Computed values

## fluorinated MgO(111), with 13.1 bridging F per nm², surface Mg atom (bonded to 3 F and 3 O; 1.0 Å below the surface's top heavy atom; one of 12 alike)
r2SCAN+rVV10 results
internuclear distance of the magnesium-fluorine bond: 1.96 Å
internuclear distance of the magnesium-oxygen bond: 2.10 Å